DFT results

The reaction [C5H13O2Si]* + Ru(PhEt)(Et-chd) → [C5H13O2Si]Ru(PhEt)* + Et-chd (Ru(PhEt)(Et-chd) = (1-ethyl-1,4-cyclohexadiene)(ethylbenzene)ruthenium) at a full inhibitor layer of trimethoxy(propyl)silane (bound by Si(nPr)(OMe)3 + H* → SiC5H13O2* + CH4O; 2.8 per nm²) on amorphous SiO2 with 4.1 OH per nm² (1.45 nm² cell) was studied in HSE06-D3(BJ)//r²SCAN+rVV10 (remark: not checked against measurements; from a constrained structure, not a true saddle; one patch of a glass that a learned potential made; the constraint may raise the top; the slab has a lower form; the true top may be higher), where its transition-state energy (relative to the separated reactants) equals 2.33 eV.